Calculated properties

| compound | space group | functional | electron band mass [m_e] |
|---|---|---|---|
| ordered GaTe0.25Se0.75 | P3m1 | PBE+D3(BJ) | 0.09 |
| ordered InGa0.5Al0.5S3 | P-6m2 | PBE+D4 | 0.10 |